Calculations on an O atom (bonded to 3 Ga at 1.80 to 2.14 Å) (the lower in coupling of 2 such) in Ga₂O₃ in the amorphous state (quenched, defect-free, sample ID 4) with r2SCAN with semicore states (remark: such values missed their lab check; a learned potential made the glass) yield a ¹⁷O QCC (C_Q) of 5.00 MHz.
Calculations on an O atom (bonded to 4 In at 2.10 to 2.23 Å) (the higher in coupling of 2 such) in In₂O₃ in the amorphous state (quenched, defect-free, sample ID 2) with HSE06 on r2SCAN geometries (remark: such values missed their lab check; a learned potential made the glass) yield a ¹⁷O QCC (C_Q) of 2.48 MHz.
With HSE06 on r2SCAN geometries, we obtain for an O atom (bonded to 3 In; to 4 In without the defect; 3.02 Å from the defect) at an O vacancy (charge +2; the missing O was bonded to 4 In; nearest metals In at 2.3 Å, In at 2.3 Å, In at 2.5 Å, In at 3.0 Å and In at 3.2 Å) in amorphous InGaO_x (In/Ga = 3/1) (remark: such values missed their lab check; a learned potential made the glass; includes a lasting rearrangement of the glass) a ¹⁷O QCC (C_Q) of 5.70 MHz.
With HSE06 on r2SCAN geometries, we obtain for an O atom (bonded to 2 Ga and 1 Zn; to 2 Ga and 2 Zn without the defect; 3.72 Å from the defect) at interstitial H (charge +1; as a hydroxyl; nearest metals Ga at 2.3 Å, Ga at 2.4 Å, Zn at 2.4 Å, Ga at 2.7 Å and Ga at 2.8 Å) in amorphous Ga-Zn oxide (Ga:Zn = 5:1) (remark: such values missed their lab check; a learned potential made the glass) a ¹⁷O QCC (C_Q) of -5.73 MHz.
Calculations on an O atom (bonded to 2 In and 2 Ga; 2.79 Å from the defect) at an O vacancy holding one H (charge -1; as H on metal; the missing O was bonded to 1 In, 1 Ga and 1 Zn; nearest metals Ga at 1.8 Å, Zn at 2.1 Å, In at 2.6 Å, Zn at 2.7 Å and Zn at 3.3 Å) in InGaZnO₄ in the amorphous state with r²SCAN (remark: such values missed their lab check; a learned potential made the glass; it may ionize in a larger cell; metals trap two of the electrons, and in HSE06 such forms are almost never as stable as charge +1; includes a lasting rearrangement of the glass) yield a ¹⁷O QCC (C_Q) of 1.87 MHz and a quadrupolar asymmetry parameter η_Q of 0.49.
Calculations on an O atom (bonded to 4 Zn; 2.66 Å from the defect) at interstitial H (charge -1; as H on metal; nearest metals Zn at 1.7 Å, Zn at 1.7 Å, In at 2.6 Å, Zn at 2.8 Å and Zn at 3.0 Å) in amorphous In-Zn oxide (In:Zn = 1:3) with r²SCAN (remark: such values missed their lab check; a learned potential made the glass; usually not the lowest form at this charge; includes a lasting rearrangement of the glass) yield a ¹⁷O QCC (C_Q) of 2.45 MHz and a quadrupolar asymmetry parameter η_Q of 0.39.
Calculations on an O atom (bonded to 2 In, 1 Ga and 1 Zn at 1.87 to 2.48 Å) in a-In–Ga–Zn–O with cation ratio In:Ga:Zn = 1:2:1 (quenched, defect-free, sample ID 1) with r²SCAN (remark: such values missed their lab check; a learned potential made the glass) yield a ¹⁷O QCC (C_Q) of 3.35 MHz and a quadrupolar asymmetry parameter η_Q of 0.53.
With LAK on r2SCAN geometries, we obtain for an O atom (neighbours Ga at 1.85 Å (which has 4 O), Zn at 1.97 Å (4 O), In at 2.11 Å (5 O), Zn at 2.46 Å (3 O); 3.19 Å from the defect) at an O vacancy (charge 0; the missing O was bonded to 2 In and 2 Zn; nearest metals Zn at 1.7 Å, Zn at 1.8 Å, In at 2.4 Å, In at 2.7 Å and Zn at 2.7 Å) in a-In–Ga–Zn–O with cation ratio In:Ga:Zn = 5:1:3 (remark: such values missed their lab check; a learned potential made the glass) a ¹⁷O QCC (C_Q) of 4.11 MHz and a quadrupolar asymmetry parameter η_Q of 0.23.
With r²SCAN, we obtain for an O atom (bonded to 1 In and 2 Ga at 1.93 to 2.10 Å) in a-In–Ga–Zn–O with cation ratio In:Ga:Zn = 1:3:2 (quenched, defect-free, sample ID 1) (remark: such values missed their lab check; a learned potential made the glass) a ¹⁷O QCC (C_Q) of 4.42 MHz and a quadrupolar asymmetry parameter η_Q of 0.40.
Calculations on an O atom (bonded to 1 In and 2 Ga at 1.85 to 2.03 Å) in amorphous In-Ga-Zn oxide (In:Ga:Zn = 1:4:1) (defect-free, quenched sample 1) with HSE06 on r2SCAN geometries (remark: such values missed their lab check; a learned potential made the glass) yield a ¹⁷O QCC (C_Q) of 5.55 MHz.
Calculations on an O atom (bonded to 1 In and 2 Ga; 3.28 Å from the defect) at an O vacancy holding one H (charge +1; as H on metal; the missing O was bonded to 2 Ga and 1 Zn; nearest metals Ga at 1.9 Å, Zn at 1.9 Å, Ga at 2.4 Å, Ga at 2.4 Å and Ga at 3.4 Å) in amorphous In-Ga-Zn oxide (In:Ga:Zn = 2:1:1) with HSE06 on r2SCAN geometries (remark: such values missed their lab check; a learned potential made the glass) yield a ¹⁷O QCC (C_Q) of 4.17 MHz.
Calculations on an O atom (bonded to 1 In and 2 Ga; 3.66 Å from the defect) at interstitial H (charge -1; as a hydroxyl; nearest metals Ga at 2.4 Å, Zn at 2.4 Å, Ga at 2.6 Å, In at 2.8 Å and Zn at 2.9 Å) in amorphous In-Ga-Zn oxide (In:Ga:Zn = 2:2:1) with LAK on r2SCAN geometries (remark: such values missed their lab check; a learned potential made the glass; it may ionize in a larger cell; metals trap two of the electrons, and in HSE06 such forms are almost never as stable as charge +1) yield a ¹⁷O QCC (C_Q) of 4.08 MHz.